When triclinic Cs2Hg3Ge2S8 (P-1, no. 2) is calculated with r2SCAN+rVV10, the rms displacement of Cs along the a axis at 298 K is 0.173 angstrom, the rms displacement of Cs along the b axis at 298 K is 0.194 angstrom, the r.m.s. amplitude of thermal vibration of Cs along the c-axis at T = 298 K is 0.186 angstrom, the rms displacement of Hg along the a axis at 298 K is 0.184 angstrom, the rms displacement of Hg along the b axis at 298 K is 0.180 angstrom and the r.m.s. amplitude of thermal vibration of Hg along the c-axis at T = 298 K is 0.150 angstrom. We ran r2SCAN on monoclinic Nd(OH)2Cl (P21/m, no. 11) and found that its rms displacement of H along the a axis at 298 K is 0.174 angstrom, its rms displacement of H along the b axis at 298 K is 0.192 angstrom, its r.m.s. amplitude of thermal vibration of H along the c-axis at T = 298 K is 0.140 angstrom, its rms displacement of Cl along the a axis at 298 K is 0.121 angstrom, its rms displacement of Cl along the b axis at 298 K is 0.105 angstrom and its r.m.s. amplitude of thermal vibration of Cl along the c-axis at T = 298 K is 0.102 angstrom. When monoclinic ordered Sn0.5Si0.5F3 (C2/c, no. 15) is calculated with r2SCAN, the rms displacement of Sn along the a axis at 298 K is 0.133 angstrom, the rms displacement of Sn along the b axis at 298 K is 0.109 angstrom, the r.m.s. amplitude of thermal vibration of Sn along the c-axis at T = 298 K is 0.125 angstrom, the rms displacement of Si along the a axis at 298 K is 0.090 angstrom, the rms displacement of Si along the b axis at 298 K is 0.104 angstrom and the r.m.s. amplitude of thermal vibration of Si along the c-axis at T = 298 K is 0.098 angstrom. We ran r2SCAN+rVV10 on C4H8CuF2N2O2 (P21/c) and found that its rms displacement of Cu along the a axis at 298 K is 0.138 angstrom, its rms displacement of Cu along the b axis at 298 K is 0.119 angstrom, its r.m.s. amplitude of thermal vibration of Cu along the c-axis at T = 298 K is 0.119 angstrom, its rms displacement of C along the a axis at 298 K is 0.141 angstrom, its rms displacement of C along the b axis at 298 K is 0.196 angstrom and its r.m.s. amplitude of thermal vibration of C along the c-axis at T = 298 K is 0.155 angstrom. We ran r2SCAN on orthorhombic Sr2InGaO5 (Cmc21, no. 36) and found that its rms displacement of Ga along the a axis at 298 K is 0.062 angstrom, its rms displacement of Ga along the b axis at 298 K is 0.068 angstrom, its r.m.s. amplitude of thermal vibration of Ga along the c-axis at T = 298 K is 0.075 angstrom, its rms displacement of O along the a axis at 298 K is 0.079 angstrom, its rms displacement of O along the b axis at 298 K is 0.081 angstrom and its r.m.s. amplitude of thermal vibration of O along the c-axis at T = 298 K is 0.089 angstrom. We ran r2SCAN on SrIr2P2 (P3221) and found that its r.m.s. amplitude of thermal vibration of Sr along the c-axis at T = 298 K is 0.079 angstrom, its Sr RMS displacement ⊥ c at 298 K is 0.085 angstrom, its r.m.s. amplitude of thermal vibration of Ir along the c-axis at T = 298 K is 0.059 angstrom, its Ir RMS displacement ⊥ c at 298 K is 0.066 angstrom, its r.m.s. amplitude of thermal vibration of P along the c-axis at T = 298 K is 0.066 angstrom and its P RMS displacement ⊥ c at 298 K is 0.069 angstrom. We ran r2SCAN+rVV10 on monoclinic Sr6Sb2AsP (P21/c, no. 14) and found that its rms displacement of Sr along the a axis at 298 K is 0.138 angstrom, its rms displacement of Sr along the b axis at 298 K is 0.127 angstrom, its r.m.s. amplitude of thermal vibration of Sr along the c-axis at T = 298 K is 0.143 angstrom, its rms displacement of Sb along the a axis at 298 K is 0.134 angstrom, its rms displacement of Sb along the b axis at 298 K is 0.114 angstrom and its r.m.s. amplitude of thermal vibration of Sb along the c-axis at T = 298 K is 0.148 angstrom. We ran r2SCAN on Mg6Ge2Si (Immm) and found that its rms displacement of Mg along the a axis at 298 K is 0.100 angstrom, its rms displacement of Mg along the b axis at 298 K is 0.099 angstrom, its r.m.s. amplitude of thermal vibration of Mg along the c-axis at T = 298 K is 0.098 angstrom, its rms displacement of Ge along the a axis at 298 K is 0.085 angstrom, its rms displacement of Ge along the b axis at 298 K is 0.083 angstrom and its r.m.s. amplitude of thermal vibration of Ge along the c-axis at T = 298 K is 0.082 angstrom. We ran r2SCAN on orthorhombic SrAlO(BO3) (Pccn, no. 56) and found that its rms displacement of Sr along the a axis at 298 K is 0.089 angstrom, its rms displacement of Sr along the b axis at 298 K is 0.092 angstrom, its r.m.s. amplitude of thermal vibration of Sr along the c-axis at T = 298 K is 0.111 angstrom, its rms displacement of Al along the a axis at 298 K is 0.077 angstrom, its rms displacement of Al along the b axis at 298 K is 0.089 angstrom and its r.m.s. amplitude of thermal vibration of Al along the c-axis at T = 298 K is 0.081 angstrom. When monoclinic Ca2SnMoO6 (P21/c, no. 14) is calculated with r2SCAN, the rms displacement of Mo along the a axis at 298 K is 0.056 angstrom, the rms displacement of Mo along the b axis at 298 K is 0.053 angstrom, the r.m.s. amplitude of thermal vibration of Mo along the c-axis at T = 298 K is 0.055 angstrom, the rms displacement of O along the a axis at 298 K is 0.080 angstrom, the rms displacement of O along the b axis at 298 K is 0.081 angstrom and the r.m.s. amplitude of thermal vibration of O along the c-axis at T = 298 K is 0.084 angstrom. When tetragonal NiCoRhO4 (P4122, no. 91) is calculated with r2SCAN+U, the r.m.s. amplitude of thermal vibration of O along the c-axis at T = 298 K is 0.074 angstrom and the O RMS displacement ⊥ c at 298 K is 0.075 angstrom. We ran r2SCAN on hexagonal CaO (P63/mmc, no. 194) and found that its r.m.s. amplitude of thermal vibration of Ca along the c-axis at T = 298 K is 0.072 angstrom, its Ca RMS displacement ⊥ c at 298 K is 0.070 angstrom, its r.m.s. amplitude of thermal vibration of O along the c-axis at T = 298 K is 0.076 angstrom and its O RMS displacement ⊥ c at 298 K is 0.079 angstrom. When monoclinic K2MgZr2Se6 (C2/m, no. 12) is calculated with r2SCAN+rVV10, the rms displacement of K along the a axis at 298 K is 0.147 angstrom, the rms displacement of K along the b axis at 298 K is 0.151 angstrom, the r.m.s. amplitude of thermal vibration of K along the c-axis at T = 298 K is 0.121 angstrom, the rms displacement of Mg along the a axis at 298 K is 0.118 angstrom, the rms displacement of Mg along the b axis at 298 K is 0.112 angstrom and the r.m.s. amplitude of thermal vibration of Mg along the c-axis at T = 298 K is 0.140 angstrom. When Ca2Al3O5(OH)3 (Cmce) is calculated with r2SCAN, the rms displacement of O along the a axis at 298 K is 0.090 angstrom, the rms displacement of O along the b axis at 298 K is 0.092 angstrom, the r.m.s. amplitude of thermal vibration of O along the c-axis at T = 298 K is 0.093 angstrom, the rms displacement of H along the a axis at 298 K is 0.175 angstrom, the rms displacement of H along the b axis at 298 K is 0.191 angstrom and the r.m.s. amplitude of thermal vibration of H along the c-axis at T = 298 K is 0.145 angstrom. We ran r2SCAN+U on tetragonal SnGeVO6 (P42nm, no. 102) and found that its r.m.s. amplitude of thermal vibration of Sn along the c-axis at T = 298 K is 0.048 angstrom, its Sn RMS displacement ⊥ c at 298 K is 0.055 angstrom, its r.m.s. amplitude of thermal vibration of Ge along the c-axis at T = 298 K is 0.050 angstrom, its Ge RMS displacement ⊥ c at 298 K is 0.056 angstrom, its r.m.s. amplitude of thermal vibration of V along the c-axis at T = 298 K is 0.050 angstrom and its V RMS displacement ⊥ c at 298 K is 0.059 angstrom. We ran r2SCAN on LuTa7O19 (P-6c2) and found that its r.m.s. amplitude of thermal vibration of Lu along the c-axis at T = 298 K is 0.125 angstrom, its Lu RMS displacement ⊥ c at 298 K is 0.076 angstrom, its r.m.s. amplitude of thermal vibration of Ta along the c-axis at T = 298 K is 0.058 angstrom, its Ta RMS displacement ⊥ c at 298 K is 0.064 angstrom, its r.m.s. amplitude of thermal vibration of O along the c-axis at T = 298 K is 0.085 angstrom and its O RMS displacement ⊥ c at 298 K is 0.083 angstrom.